Computed values

* C1 Ge3 Si3 Sn1 [Amm2, No. 38], (010) surface plane, 20.6 Å thick film: HSE06 work function Φ 4.64 eV
* Mn2RhAuSb2 [P-4m2]: BEEF-vdW (remark: doubtful) density of states N(E) averaged over approximately E_F ± 0.4 eV 0.376 states/eV per atom
* Ag5 Ga4 [I4/mmm, No. 139], (110) surface plane, 7.0 Å thick film: PBEsol surface energy σ 0.62 J m-2
* C4 Cr1 Hf1 Ti2 [C2/m, No. 12], (010) surface plane, 6.1 Å thick film: r2SCAN density of states N(E) averaged over approximately E_F ± 0.2 eV 0.323 states/eV per atom, spin polarization around the Fermi energy -2.43 %, largest on-site spin moment 1.780 μ_B
* Ru3 Sb2 Ti2 [R3m, No. 160], Sb-site Bi (Bi(Sb)) (11-fold site), on 1 of 14 sublattice sites: rev-vdW-DF2 (remark: doubtful: it includes the strain energy of another functional's geometry) substitution energy E_sub 1.03 eV
* Cl1 Cs1 F2 [Pnnm, No. 58], neutral F vacancy defect (Vac(F)), cell size N_atoms = 32: SOGGA cell spin magnetic moment 0.999 μ_B, largest on-site spin moment 0.432 μ_B
* Al1 In1 Mg1 [P4/nmm, No. 129], (100) surface plane, 7.7 Å thick film: r2SCAN work function Φ 3.84 eV
* TiS2I2, Cl substituting for S (site 1 of 2) in a sheet, 1 in 12: r2SCAN unit-cell edge length a 7.158 Å, b-axis length 11.83 Å, thickness between the outermost atoms 5.229 Å, ⟨d_NN⟩ at the dopant site 2.087 Å, change in the in-plane area per atom -0.967 %